Computed values

Formula, Space group, Case, Functional, Result
Mg3In2Sn, P4/mmm, -, r2SCAN meta-GGA, elastic constant (C11) 78.4 GPa; elastic constant (C12) 35.2 GPa; elastic constant (C13) 30.4 GPa; elastic constant (C33) 87.5 GPa; elastic constant (C44) 14.2 GPa; elastic constant (C66) 17.7 GPa
TiRuPtGa, I-4m2, 99Ru Mössbauer parameters, r2SCAN meta-GGA, isomer shift against Ru metal (Ru) -0.40 mm/s; quadrupole coupling (Ru) 0.31 mm/s; field gradient Vzz (Ru) 4.05 ×10²¹ V/m²; field gradient's asymmetry (Ru) 0.00
LiCoGeO4, Imma, -, r²SCAN+U, volume 9.3 Å³ per atom
La6TcI10, P-1, -, r²SCAN+rVV10, field gradient Vzz (Tc) 1.23 ×10²¹ V/m²; field gradient's asymmetry (Tc) 1; quadrupole coupling size (Tc) 3.83 MHz; highest NQR line (Tc) 0.584 MHz